Computed values

| formula | symmetry | system | functional | remark | result |
|---|---|---|---|---|---|
| ligand exchange [Hg(H₂O)₆]²⁺ + C₃H₃N₂⁻ ⇄ [Hg(C₃H₄N₂)(OH)(H₂O)]⁺ + 4 H₂O in aqueous medium | - | ligand, in any protonation state: imidazole | r²SCAN-D4/SMD//B3LYP-D4 with no outer waters | the same calculation in ωB97M-V/SMD missed its lab check; the method's mean absolute error on like measurements is 8.8 log units | log10 of the binding constant at 25 °C 31.3 |
| an isolated pair of neutral N and S atoms | - | lowest electronic state found, relative to the separate atoms | scalar-relativistic r²SCAN | not checked against measurements | interaction energy (0.1 Å apart) 8463.6 eV; interaction energy (0.125 Å apart) 5950.5 eV; interaction energy (0.15 Å apart) 4407.6 eV; interaction energy (0.2 Å apart) 2662.6 eV; interaction energy (0.25 Å apart) 1714.2 eV; interaction energy (0.3 Å apart) 1142.6 eV |
| gas-phase reaction HfCl3(NHiPr) → HfCl3(NH2) + propene | - | - | ωB97M(2)//PBE0-D3(BJ) | not checked against measurements | activation enthalpy at 298 K (one step) 293.2 kJ/mol |
| CH₃CH₂CH₂CH₂* → CH₃CH₂CH₂CH* + H* on Ru(10-15) | - | - | harmonic transition-state theory on RPBE//rev-vdW-DF2 | - | log10 of the forward rate constant in s⁻¹ (200 °C) 8.3; log10 of the forward rate constant in s⁻¹ (300 °C) 9.1; log10 of the forward rate constant in s⁻¹ (400 °C) 9.8; log10 of the backward rate constant in s⁻¹ (300 °C, per site at unit coverages) 7.7 |
| adsorbed BH₃ on Mo(111) | - | - | optB88-vdW//rev-vdW-DF2 | the same calculation in rev-vdW-DF2 missed its lab check | adsorption energy (negative if bound) -2.64 eV |
| nickel monoaluminide | Pm-3m | V_Ni–N complex | PBEsol on rescaled r²SCAN geometries | not checked against measurements | log10 of the vacancies per host atom needed to trap half of the N (100 °C) -13.4; log10 of the vacancies per host atom needed to trap half of the N (400 °C) -7.7; log10 of the vacancies per host atom needed to trap half of the N (800 °C) -5.0 |
| a-Al₃Lu | - | melt-quenched | r²SCAN on PBEsol geometries | a learned potential made the glass | rough share of the projected density of states at the Fermi level (on Al) 32 %; rough share of the projected density of states at the Fermi level (on Lu) 68 % |
| carbon on oxygen's site in a stack of monoclinic ZrO₂(010) sandwiched between TiN(001) electrodes with 5.5 more oxygen atoms per nm² | - | 0.8 Å from the electrode's outer plane at interface 1, at a site bonded to 1 Ti + 2 Zr, 9.2×10¹³ per cm² | LAK | one site in one model; the defect moves or rebonds away from this site; includes another atom's leaving its site; includes a wider rearrangement of the stack; only its sign was checked against measurements | shift of the electron barrier (positive if the effective work function rises) 0.17 eV |
| Pd(111) at zero adsorbate coverage | - | etch step NF3(g) → F (on 3 Pd) + NF2 (on 1 Pd) (NF3 breaking its N-F bond), 1.05 nm² cell | r²SCAN+rVV10 | not checked against measurements; r2SCAN+rVV10's magnetism here may be an artefact | activation barrier (from the adsorbed state) 0.17 eV; transition-state energy (relative to the separated reactants) -0.24 eV; reverse barrier 1.66 eV; overall barrier (largest rise from any state to a later one) 0.17 eV |
| adsorbed CH₃OH on Ni(111) | - | - | rev-vdW-DF2 | - | zero-point energy change on adsorption 0.04 eV; net Bader charge on the adsorbate 0.02 e; work function change on adsorption (one adsorbate per 0.85 nm²) -0.93 eV; highest harmonic wavenumber of the adsorbate 3556 cm-1 |
| gas-phase reaction SiMe3(NH2) → SiMe2(NH2) + Me | - | - | CCSD(T)//PBE0-D3(BJ) | - | bond dissociation enthalpy at 298 K 380.1 kJ/mol |
| gas-phase dissociation SiMe3(OMe) → SiMe2(OMe) + CH3 | - | - | PBE0-D3(BJ)//ωB97X-D3(BJ) | not checked against measurements | bond dissociation energy at 0 K 3.83 eV |
| one Pd atom filling a single Ti vacancy 4.7 Å beneath the Si-terminated (111) facet of TiSi₂ (C54) | - | axes a < b < c | r²SCAN+rVV10 on rescaled rev-vdW-DF2 geometries | the same calculation in rev-vdW-DF2 missed its lab check on pure metals; the clean surface is partly reconstructed | substitution energy (Pd taken from solid Pd, Ti returned to solid Ti) 1.81 eV |
| InGaZnO4 | P2/m | W on In's site next to a vacancy of Ga, Ga and Zn ordered in rows, charge +1, spin 1/2, on the In site with 6 O at a mean 2.19 Å, about C1 symmetry, nucleus: O with 2 Zn at 1.96 to 1.97 Å and 1 Ga at 2.15 Å, with the most spin | r²SCAN on HSE06 geometries | not fully relaxed; in a test radical the isotropic part was over 25% off the all-electron value | isotropic ¹⁷O hyperfine coupling a -92.5 MHz; axial ¹⁷O hyperfine coupling b (A∥ = a + 2b) -113 MHz |
| oxygen vacancy defect in an amorphous Al₂O₃ capacitor with top and bottom Mo(110) electrodes | - | 5.4 Å from the electrode's outer plane at interface 1, in the amorphous Al2O3, at a site bonded to 2 Al, 8.9×10¹³ per cm² | r2SCAN | one site in one model | number of Bader electrons that the electrode gains from the defect 0.48; shortest distance across the vacancy, Al-Al 5.72 Å |
| 4H-SiC | P63mc | Si on C's site next to interstitial H, 4H polytype, charge -1, Cs symmetry, local vibrational mode: the 2nd highest of 3 | r2SCAN | - | isotope shift of the harmonic wavenumber (D in place of the defect's H) -384.8 cm-1; harmonic H/D wavenumber ratio (D in place of the defect's H) 1.357 |
| gaseous Ta(NEtMe)3 | - | name: tris(ethylmethylamido)tantalum | binary-encounter-Bethe (BEB) theory on Hartree-Fock orbitals with an ωB97M-V threshold | not checked against measurements; Hartree-Fock's electronic state may differ from DFT's | electron-impact ionization rate coefficient (Maxwellian electrons, kT = 2 eV) 5e-15 m³/s; electron-impact ionization rate coefficient (Maxwellian electrons, kT = 3 eV) 1.9e-14 m³/s; electron-impact ionization rate coefficient (Maxwellian electrons, kT = 5 eV) 7.2e-14 m³/s; electron-impact ionization rate coefficient (Maxwellian electrons, kT = 10 eV) 2.9e-13 m³/s |
| polar orthorhombic (Pca2_1) Hf₀.₅Zr₀.₅O₂, La on 6.25% of cation sites, Ti on 3.12% of cation sites, compensating O vacancies on 1.56% of O sites | - | stress-free, one quasi-random Zr15Hf14La2TiO63 cell, uniform polarization reversal with oxygen crossing the cation planes, through Pbcm | PBEsol | not checked against measurements | switching barrier 132.8 meV per formula unit; energy of the reversed state relative to the start, with the dopants left in place 6.0 meV per formula unit; spontaneous polarization (half the charge switched along c) 66.6 μC/cm² |
| amorphous Al₂O₃ with 7.2 OH per 100 Å² of surface | - | MoCl5 adsorbed on a full inhibitor layer of hexafluoroacetylacetone (enol) (bound by Hhfac + OH* → C5HO2F6* + H2O; 2.7 per nm²), less one molecule per cell,, 1.11 nm² cell | HSE06-D3(BJ)//r²SCAN+rVV10 | not checked against measurements; one patch of a glass that a learned potential made; the slab has a lower form | molecular adsorption energy (negative if bound) -0.85 eV |
| silica | P3₁21 | α-quartz structure, in tension along [0001], other stresses relaxed | r2SCAN | past the peak, where the crystal may have given way; past the first instability in r2SCAN | strain energy (at 48.8% tensile strain) 1206.1 meV/atom |
| bare Pnma-NiSi(010) (shortest cell edge along b) | - | surface Si atom (bonded to 4 Ni and Si, and to N of the adsorbate; level with the adsorbate-free surface's top heavy atom) beside intact adsorbed NH3, coverage 0.89 per nm² | RPBE ΔSCF on r²SCAN+rVV10 geometries | its lab check passed, but had no case like this; the thin slab distorts; the surface is metastable, as it has a lower form | core-level Si 2p3/2 binding energy (from the Fermi level, calibrated to one measured line) 99.97 eV; core-level Si 2p3/2 binding-energy shift (relative to the substrate's own line) 0.29 eV |
| H-terminated Ge(111) (one H per surface Ge atom) | - | band of the bend of GeH bonded to three Ge (18 modes per cell), 1.2 nm² cell | PBEsol | not checked against measurements | infrared intensity (per cell, field normal to the surface) 0.0 km/mol |
| polar orthorhombic (Pca21) Hf0.5Zr0.5O2 with Lu on 6.25% of the cation sites and Ta on 6.25% of the cation sites | - | stress-free, one quasi-random Hf14Zr14Lu2Ta2O64 cell | r2SCAN | - | mean static permittivity (at fixed strain) 24.0; static permittivity along the long axis a (at fixed strain) 20.9; static permittivity along b (at fixed strain) 26.4; static permittivity along the polar axis c (at fixed strain) 24.7 |
| a-InGaO (In:Ga = 1:1) | - | O atom (neighbours In at 2.10 Å (which has 5 O), In at 2.22 Å (6 O), In at 2.30 Å (5 O), In at 2.35 Å (6 O); 2.99 Å from the defect) at an O vacancy holding one H (charge +1; as H on metal; the missing O was bonded to 2 In and 1 Ga; nearest metals In at 1.8 Å, In at 2.0 Å, Ga at 2.8 Å, In at 3.6 Å and Ga at 3.7 Å) | HSE06 on r²SCAN geometries | such values missed their lab check; a learned potential made the glass; includes a lasting rearrangement of the glass | quadrupole coupling C_Q of ¹⁷O 1.84 MHz; field-gradient asymmetry η 0.69 |
| CH₃O adlayer on Al-terminated Al₃Ta(110) | - | 1.4 nm² cell | rev-vdW-DF2 | - | work function (5.7 per nm²) 2.88 eV; mean Bader charge per adsorbate (5.7 per nm²) -0.96 e; work function (7.2 per nm²) 2.76 eV; mean Bader charge per adsorbate (7.2 per nm²) -0.96 e; work function (8.6 per nm²) 2.62 eV; mean Bader charge per adsorbate (8.6 per nm²) -0.95 e |
| wurtzite Al₀.₇₅Sc₀.₂₅N in which Be replaces 6.25% of the cations and 2.08% of the N sites are left vacant for charge compensation | - | stress-free, one quasi-random Al33Sc12Be3N47 cell, single domain | LDA | not checked against measurements | elastic constant C11 301 GPa; elastic constant C12 143 GPa; elastic constant C13 128 GPa; elastic constant C33 226 GPa; elastic constant C44 92 GPa |
| normal O site near the interface of an amorphous HfO₂ film on amorphous In₂O₃ | - | 0.3 Å into the amorphous In2O3 from interface 2, total charge +1, reaction: O-H → H on another O, sought towards the channel's middle | HSE06 + transition-state theory with a kT/h prefactor | one path at one site in one model; not checked against measurements | log10 of the zero-point-corrected forward rate per second (at 125 °C) 9.5; log10 of the zero-point-corrected forward rate per second (at 400 °C) 11.1; log10 of the zero-point-corrected reverse rate per second (at 125 °C) 7.1; log10 of the zero-point-corrected reverse rate per second (at 400 °C) 9.7 |
| freestanding (-111)-oriented monoclinic HfO₂ (P21/c) thin film with a thickness of 6 cation layers | - | bare, doped with 1 La for Hf and 1 interstitial H per 44 Å² cell, dopants in the second cation layer | one-shot HSE06 on r²SCAN+rVV10 orbitals and geometries | not checked against measurements; the k-mesh can miss a band edge | ionisation energy (face near the dopants) 7.81 eV; ionisation energy (far face) 7.15 eV; electron affinity (face near the dopants) 2.82 eV; electron affinity (far face) 2.16 eV; calculated band gap (counting any surface states) 4.99 eV |
| RhCl₃ adsorbed on the Al/Rh-terminated RhAl(110) surface | - | - | rev-vdW-DF2 | some starts fell apart, so it may be short-lived | zero-point energy change on adsorption 0.02 eV; net Bader charge on the adsorbate -1.73 e; work function change on adsorption (one adsorbate per 1.01 nm²) 0.26 eV; highest harmonic wavenumber of the adsorbate 271 cm-1 |
| gas-phase dissociation BF3(OH2)⁺ (in loosely held pieces) → BF2(OH2) + F⁺ | - | - | ωB97M-V//ωB97X-D3(BJ) | not checked against measurements | dissociation energy at 0 K 12.75 eV |
| wurtzite ZnO | P63mc | B on Zn's site, charge +1, no free-carrier scattering, 1e20 defects/cm³, averaged over directions | r²SCAN + T-matrix and Boltzmann transport | this method missed its lab check on dopants that give free carriers; the defect's scattering is probably a little low | lattice thermal conductivity at 300 K (with only the defect's force-constant change) 37.3 W/(m K) |
| Ti5Si3 | P63/mcm | Si vacancy | RPBE + transition-state theory with r²SCAN vibrations | the same calculation in r2SCAN missed its lab check on diffusion in compounds | log10 of the defect's own diffusion coefficient in cm²/s at 300 °C (along c) -19.7 |